Task: estimate the PBE0@PBE result for Ge3Si3N8 [R3].
Answer: calculated largest Eg near the Fermi energy 4.920 eV and calculated energy separation between the highest filled and lowest empty states 4.920 eV

Q: What does PBEsol give for the (001) Zr2N surface [No. 136] (4.9 Å thick layer)?
A: The avg. NN distance rNN is 2.118 angstrom, the height difference between the highest and lowest nuclei in the film is 3.135 angstrom and the min. internuclear distance is 2.067 angstrom.

Task: estimate the PBEsol result for the S_C defect in tetragonal LaC2 [No. 139] (sublattice concentration 1/16).
Answer: substitution energy E_sub -1.02 eV

Q: What does MACE-MPA-0 (machine-learned potential) give for the (110) CsI surface [No. 225] (13.9 Å thick layer)?
A: The surface energy σ is 0.18 J/m².

When the (110) surface of InP (F-43m) is measured, the surface energy is 0.86 J/m² (single crystal, (110) face, indentation bend fracture).
Q: What does PBE+D3 give for the (110) InP surface (12.4 Å thick layer) (remark: doubtful: it includes the strain energy of another functional's geometry)?
A: The surface energy σ is 0.81 J/m².

Q: What does PBE give for the neutral Ti_i defect in ordered Hf0.5Ti0.5S0.5Se1.5 [No. 156] (periodic cell with 24 atoms)?
A: The electronic DOS in a window of about ±0.4 eV centered on the Fermi energy is 0.422 states/eV per atom.

Task: estimate the PBE result for Ni4GeSi3 [Pm].
Answer: electronic DOS in a window of about ±0.4 eV centered on the Fermi energy 0.305 states/eV per atom

Task: estimate the PBEsol result for Ca2OsH6 [Fm-3m].
Answer: highest Gamma-point phonon wavenumber of the calculated cell 1930 cm⁻¹

Measurements on Ag (Fm-3m) find a work function of 4.26 eV (pure bulk).
Task: estimate the PBEsol result for the (0001) dhcp Ag surface (7.0 Å thick layer) (remark: doubtful: the k-mesh, or the interpolation on it, may be too coarse).
Answer: work function 4.62 eV

Q: What does HSE06@PBE give for the (11-20) B2NP surface [No. 156] (8.6 Å thick layer)?
A: The E_vac − E_CBM is 3.39 eV.

As measured, NiMn (Pm-3m) has a = 2.97 Å (β, cubic, powder, precipitate isolated from aged Fe-Ni-Mn martensite, X-ray diffraction).
Task: estimate the PBEsol result for B2 NiMn.
Answer: cell length a 2.869 angstrom

Q: What does PBEsol give for Sn2CGe [No. 115]?
A: The electronic DOS in a window of about ±0.4 eV centered on the Fermi energy is 0.226 states/eV per atom.